DFT results

With PBEsol, we obtain for Pb2ScPS6 in Fm-3m (under 8 GPa) a density of states within about 0.2 eV of the Fermi level of 0.381 states/eV per atom.